Compound & Space group & System & Theory & Remark & Result \\
\hline
FePd5Sb & P4/mmm & Os substituting for Fe, 1 in 4 & mBEEF & - & density of states N(E) averaged over approximately E$_{F}$ ± 0.4 eV 0.525 states/eV per atom; spin polarisation near the Fermi level -18.47 %; highest spin moment of any atom 3.597 μ_B \\
scheelite-type sodium perrhenate & - & - & GLLB-SC & - & theoretical E$_{g}$ (direct) 5.567 eV \\
Sc$_{3}$Te$_{4}$ & No. 65 & neutral Te-on-Sc antisite defect (site 2 of 2), 28-atom simulation cell, Sc-rich chemical potentials & r2SCAN & - & defect formation energy 5.9 eV \\
MgZn$_{6}$O$_{7}$ & No. 160 & neutral O vacancy (site 5 of 7), 42-atom supercell, referenced to the pure elements & BLYP & doubtful: it includes the strain energy of another functional's geometry & defect formation energy 3.3 eV \\
ordered Sn$_{0.5}$Ge$_{0.5}$Te$_{0.125}$S$_{0.125}$Se$_{0.75}$ & No. 6 & - & HSE06 & doubtful: the cell and its end members may not have kept one structure & alloy formation enthalpy from the R3m parent compounds Sn$_{2}$Ge$_{2}$SSe$_{3}$ and Sn$_{2}$Ge$_{2}$TeSe$_{3}$ 3.853 meV atom⁻¹ \\
Sc$_{3}$NO$_{3}$ & No. 11 & C replacing N, 1 out of 4 & LDA & doubtful & theoretical largest eigenvalue gap in the neighborhood of the Fermi level 0.286 eV \\
ordered Ga$_{0.8}$Al$_{0.2}$As$_{0.2}$Sb$_{0.8}$(010) surface & No. 8 & t$_{film}$ = 8.5 Å & r2SCAN & - & E$_{vac}$ − E$_{VBM}$ 4.9 eV \\
copper indium telluride(100) surface & No. 31 & t$_{film}$ = 8.8 Å & r2SCAN & - & specific surface energy 0.3 J m-2 \\
ordered InTe$_{0.5}$Se$_{0.5}$ & No. 166 & - & MACE-MPA-0 (machine-learned potential) & - & elastic stiffness c44 19.00 GPa; Voigt-Reuss-Hill Poisson ratio ν$_{VRH}$ 0.317 \\
Zr$_{6}$CuGa$_{2}$ & No. 157 & Sn replacing Ga, 1 out of 12 & LDA & doubtful: it includes the strain energy of another functional's geometry & energy of substitution -0.1 eV \\
cubic CsCdCl3 & Pm-3m & neutral Cs interstitial, 40-atom cell & r2SCAN & - & maximum host-atom displacement 1.556 Å \\
NiSnSb$_{2}$(11$\bar{2}$0) surface & No. 156 & t$_{film}$ = 8.2 Å & r2SCAN & doubtful: it includes the strain energy of another functional's geometry & specific surface energy 0.1 J m-2 \\
Pd$_{7}$SnP$_{2}$(110) surface & No. 69 & t$_{film}$ = 5.9 Å & HISS & - & density of states N(E) averaged over approximately E$_{F}$ ± 0.2 eV 0.297 states/eV per atom \\
Nb$_{2}$IrSi$_{2}$(100) surface & No. 127 & t$_{film}$ = 12.2 Å & LDA & - & work function 4.5 eV \\
Au7CuIn2Sb2 & C2/m & - & r2SCAN & - & density of states N(E) averaged over approximately E$_{F}$ ± 0.4 eV 0.390 states/eV per atom \\
CuMgO2 & Cmme & neutral V_Mg defect, 32-atom cell & PBEsol+DMFT & - & largest long-lived d-shell local moment in the paramagnetic state 0.470 μ_B; largest unscreened (instantaneous) d-shell local moment 0.920 μ_B \\
HfPd$_{3}$Te$_{7}$Se & No. 156 & P replacing Te (site 2 of 7), 1 out of 21 & HSE06 & doubtful: it includes the strain energy of another functional's geometry & energy of substitution 0.8 eV \\
In$_{3}$Te$_{4}$ & No. 166 & - & rVV10 & - & density of states N(E) averaged over approximately E$_{F}$ ± 0.4 eV 0.313 states/eV per atom \\
NiAgCu$_{2}$(11$\bar{2}$0) surface & No. 166 & t$_{film}$ = 7.9 Å & LDA & doubtful: it includes the strain energy of another functional's geometry & specific surface energy 2.1 J m-2 \\
Ca5SbP2 & Fmmm & S substituting for P, 1 in 8 & r2SCAN+SOC & - & density of states N(E) averaged over approximately E$_{F}$ ± 0.4 eV 0.272 states/eV per atom \\
UH2O4 & Cmce & N_O center (2-fold site), 1 in 24 & BEEF-vdW & doubtful: it includes the strain energy of another functional's geometry & energy of substitution 5.5 eV \\
EuZn$_{2}$Sn$_{2}$(100) surface & No. 129 & t$_{film}$ = 4.5 Å & HISS & doubtful & density of states N(E) averaged over approximately E$_{F}$ ± 0.2 eV 0.428 states/eV per atom; spin polarisation near the Fermi level -12.43 % \\
ordered SrSe$_{0.8}$Te$_{0.2}$(001) surface & No. 87 & t$_{film}$ = 12.6 Å & LDA & - & E$_{vac}$ − E$_{VBM}$ 4.8 eV \\
CaInO$_{2}$Cl & No. 12 & neutral Cl vacancy, 30-atom supercell, referenced to the pure elements & SevenNet-l3i5 (machine-learned potential) & - & defect formation energy 2.8 eV \\
KIO2F2 & Pca21 & (100) surface, 12.4 Å film & HSE06 & - & theoretical E$_{g}$ (direct) 5.822 eV \\
ordered V$_{3}$Sn$_{0.5}$Ge$_{0.5}$ & No. 200 & - & HSE06 & - & density of states N(E) averaged over approximately E$_{F}$ ± 0.4 eV 0.892 states/eV per atom \\
Zr3Nb2Sn3 & P63/mcm & - & r2SCAN & - & density of states N(E) averaged over approximately E$_{F}$ ± 0.4 eV 0.642 states/eV per atom \\
L12 Fe$_{3}$Ga & - & Ru replacing Ga, 1 out of 8 & PBEsol & doubtful & density of states N(E) averaged over approximately E$_{F}$ ± 0.4 eV 0.872 states/eV per atom; spin polarisation near the Fermi level -5.32 %; net magnetic moment of the simulation cell (spin only) 49.73 μ_B; highest spin moment of any atom 2.263 μ_B \\
ZrVSb & - & (100) film, about 8 Å thick (on the ordered crystal's own axes), with P for the outermost Sb & PBEsol+DMFT & - & largest long-lived d-shell local moment in the paramagnetic state 2.148 μ_B; largest unscreened (instantaneous) d-shell local moment 2.788 μ_B \\
NiCu$_{8}$Al$_{3}$ & No. 5 & - & BEEF-vdW & - & density of states N(E) averaged over approximately E$_{F}$ ± 0.4 eV 0.344 states/eV per atom \\
ZrV$_{2}$Ru$_{3}$ & No. 123 & - & LDA & - & density of states N(E) averaged over approximately E$_{F}$ ± 0.2 eV 0.933 states/eV per atom \\
CaLaPdCu & No. 38 & Y replacing La, 1 out of 6 & PBEsol & - & energy of substitution -0.1 eV \\